Calculated properties

- PtZn7 (Fm-3m), substitutional Pd impurity at the Pt site, 12.5% Pd doping: r²SCAN cell length a 7.647 angstrom, mean dopant-site bond length (CN = 12) 2.704 angstrom, lattice volume change on a per-atom basis 0.013 %
- NbW4Mo (P3m1): MS-B86bl mean density of states in a window of roughly ±0.2 eV centred on EF 0.388 states/eV per atom
- Zn5Cd3S2Se4Te2 (Cm): r2SCAN+rVV10 (remark: doubtful: it includes the strain energy of another functional's geometry) formation energy -0.7 eV per atom
- Rb2AcOsO6 (Fm-3m): PBEsol mean density of states in a window of roughly ±0.4 eV centred on EF 0.472 states/eV per atom
- InAl5AsSb5 (P3m1), substitutional Pb impurity at the Al site (site 1 of 5), site fraction 1/20: r²SCAN (remark: doubtful: the moment doesn't fit the electron count, so bands are partly filled on this k-mesh) cell spin magnetic moment 0.556 Bohr magnetons, largest atomic spin magnetic moment 0.056 Bohr magnetons
- YPt2Ge2 (P4/nmm): N12 mean density of states in a window of roughly ±0.2 eV centred on EF 0.533 states/eV per atom
- ScPtPd2 (P4/mmm), neutral Pt-site vacancy, 32-site supercell: HSE06 mean density of states in a window of roughly ±0.4 eV centred on EF 0.437 states/eV per atom
- Co3Ni2Si5 (P4/mmm), (110) slab, film 7.9 angstroms in thickness: HISS mean density of states in a window of roughly ±0.2 eV centred on EF 0.255 states/eV per atom
- ordered Zr0.75Ti0.25O2 (I-42m), neutral Ti-on-Zr antisite (8-fold site), 24-site supercell: HLE16 theoretical widest band gap in the vicinity of the Fermi level 2.103 eV, theoretical ε(lowest unoccupied) − ε(highest occupied) 2.103 eV
- Ag3Cu7 (Pmmm), (110) slab, film 6.1 angstroms in thickness: r²SCAN (remark: doubtful: the cells may differ in a second way, such as a distortion that only some of them made, so their differences needn't come from the stated change) surface energy γ 1.4 J m⁻²
- Ca3Ru4Ga4 (I-43m), neutral Ca-on-Ru antisite, 33-atom simulation cell, with respect to the elemental phases: PBEsol ΔEf 1.3 eV
- TiSiSb (P4/nmm): N12-SX theoretical band-gap energy 0.0 eV
- Mo2SSeTe2, neutral Mo vacancy (next to 1 S, 2 Se and 3 Te) in a sheet, 36-atom cell, from the pure elements: PBEsol (remark: doubtful) ΔEf 4.7 eV
- Pd2Au2Bi (P4/mbm), (100) surface, 14.5 Å film: r²SCAN surface energy γ 1.0 J m⁻²
- LaTi14Se12 (Cm): r²SCAN mean density of states in a window of roughly ±0.4 eV centred on EF 0.757 states/eV per atom
- W3Se5Te (Cm): r2SCAN+D3(BJ) mean bond length at the Se site for 3-fold coordination 2.534 angstrom
- Zr2Sn2S7Se (Pm): HSE06+D3 theoretical minimum vertical band gap 0.947 eV
- MgHf2Ir3 (P4/mmm): PBEsol mean density of states in a window of roughly ±0.2 eV centred on EF 0.455 states/eV per atom
- La2AgCu (Pmn2_1): HSE12 mean density of states in a window of roughly ±0.2 eV centred on EF 0.457 states/eV per atom
- TaCo2In (Fm-3m): r²SCAN mean density of states in a window of roughly ±0.2 eV centred on EF 0.210 states/eV per atom, mean carrier speed at the Fermi energy 4.893 10⁵ m/s, spin polarization around the Fermi energy 90.85 %, largest atomic spin magnetic moment 1.191 Bohr magnetons
- BaSrAl4O8 (P1): r2SCANh theoretical band-gap energy 5.7 eV
- TaNbMoP3 (Cm), (010) slab, film 4.9 angstroms in thickness: HSE03+SOC vacuum work function 4.4 eV
- Pt2NiIn4 (R-3m), (10-11) surface, 10.9 Å film: r²SCAN vacuum work function 4.1 eV
- Sr3SiN3 (R-3): MACE-MPA-0 (machine-learned potential) formation energy -0.9 eV per atom
- TaW3Se8 (Imm2): r2SCAN+D3(BJ) cell length a 3.338 angstrom, length of lattice vector b 25.91 angstrom, c-axis length 5.781 angstrom
- SrCrMn2F8 (Cmmm), (100) slab, film 7.0 angstroms in thickness: AM05 (remark: not the ground state) electron affinity (EA) 3.1 eV
- ErAgTe2 (P-42_1m), (100) slab, film 3.5 angstroms in thickness: HSE06 total magnetic moment per atom 0.8 μB/atom
- ZrIn2Ga (P4/mmm), neutral In-on-Ga antisite, 32-site supercell: HSE12 mean density of states in a window of roughly ±0.4 eV centred on EF 0.315 states/eV per atom
- HfTaNb2S8 (C2/m), freestanding sheet, 1 layer thick: r2SCAN+D3(BJ) cleaving energy 0.4 J m⁻²
- Pd3Te2 (Cmcm): PET-OMAD-S (machine-learned potential) formation energy -0.3 eV per atom
- LaNi2SbN (Cmcm): MACE-MPA-0 (machine-learned potential) VRH shear modulus G 36.28 GPa, E_VRH 96.49 GPa, Poisson's ratio (Hill) 0.330, longitudinal wave velocity of the polycrystalline aggregate 4.252 km/s, polycrystalline shear wave velocity 2.143 km/s, ΘD (elastic) 281.1 K
- FeAl6Ge2 (P-62m), (10-10) slab, film 11.7 angstroms in thickness: HSE12 vacuum work function 3.9 eV